Computed values

Formula & System & Functional & Remark & Result \\
\hline
interstitial H in amorphous InGaZnO4 of low density (5.53 g/cm³) & mean over O sites bonded to 1 In + 1 Ga + 2 Zn & r2SCAN & a learned potential made the glass; not checked against measurements & relative site energy versus the average O site (q = +1) 0.05 eV \\
V_O in a-In-Ga-O (In:Ga = 2:1) & mean over O sites bonded to 1 In + 3 Ga & r2SCAN & a learned potential made the glass; not checked against measurements & relative site energy versus the average O site (q = +2) 0.22 eV \\
V_O in a-In-Ga-O (In:Ga = 1:2) & mean over O sites bonded to 1 In + 2 Ga & r2SCAN & a learned potential made the glass; not checked against measurements & relative site energy versus the average O site (q = +2) 0.06 eV \\
a-In-Ga-Zn-O (In:Ga:Zn = 10:1:1) containing an H_i defect & mean over O sites bonded to 3 In + 1 Zn & r2SCAN & a learned potential made the glass; not checked against measurements & relative site energy versus the average O site (q = +1) 0.10 eV \\